Q: What does harmonic transition-state theory on r2SCAN+rVV10//rev-vdW-DF2 give for SiH$_3$SiH$_2$_ad → SiH$_3$_ad + SiH$_2$_ad on O-precovered Mo$_3$Si(110) (Si-term., 5.9 O_ad/nm²) (1.35 nm² cell) (remark: the same calculation in rev-vdW-DF2 missed its lab check on clean surfaces' barriers; the layer rearranges into a higher form than its reference, and a lower one may exist)?
A: The log10 of the backward rate constant in s⁻¹ (300 °C, per site at unit coverages) is 5.3.